FeRhPdZn (F-43m) by DFT-PBEsol => average DOS within approximately ±0.2 eV of the Fermi level 0.790 states/eV per atom, mean Fermi speed 2.509 10⁵ m/s, spin polarization P close to the Fermi level -78.75 %, G_VRH 35.27 GPa, Hill Young's modulus EH 99.87 GPa, elastic modulus C11 200.1 GPa
ZrCo4Cu (F-43m, No. 216), Pd incorporated on the Cu sublattice, 1 of 4 replaced by DFT-HSE06 => average DOS within approximately ±0.4 eV of the Fermi level 0.415 states/eV per atom, spin polarization P close to the Fermi level -8.26 %, total spin magnetic moment of the cell 25.69 Bohr magnetons, largest atomic spin magnetic moment 1.995 Bohr magnetons
Cu2ZnGeTe4 (I-42m, No. 121), Mg incorporated on the Zn sublattice, 1 of 4 replaced by vdW-DF2 => theoretical energy gap between occupied and unoccupied states 0.000 eV
LaSc2Rh9(100) surface (C2/m, No. 12), 8.4 Å thin film by DFT-HSE06 (remark: doubtful: it includes the strain energy of another functional's geometry) => E_surf 1.8 J/m2
Ba2LaNbO6 (C2/m, No. 12) by HSE12 => theoretical largest spacing between adjacent energy levels near the Fermi level 5.102 eV, theoretical energy gap between occupied and unoccupied states 5.102 eV
Y2PtTe(11-20) surface (R3m, No. 160), 12.4 Å thin film by MVS => average DOS within approximately ±0.2 eV of the Fermi level 0.313 states/eV per atom
Mn2Ge (P6_3/mmc, No. 194), As incorporated on the Mn sublattice (11-fold site), 1 of 24 replaced by DFT-r2SCAN => average DOS within approximately ±0.4 eV of the Fermi level 0.551 states/eV per atom, spin polarization P close to the Fermi level -26.94 %, largest atomic spin magnetic moment 3.562 Bohr magnetons
Rh2Pt3(110) surface (I4/mmm, No. 139), 7.7 Å thin film by DFT (LDA) (remark: doubtful: it includes the strain energy of another functional's geometry) => E_surf 2.6 J/m2